Mn10Ge3Si3 [P-62m], neutral N interstitial, 32-atom cell, from the pure elements / HSE06 hybrid DFT (remark: doubtful: it includes the strain energy of another functional's geometry) / defect formation energy: 0.3 eV
La4Ag2O [#139], neutral interstitial H, 35-atom supercell, elemental reference states / WC (remark: doubtful: it includes the strain energy of another functional's geometry) / defect formation energy: -0.7 eV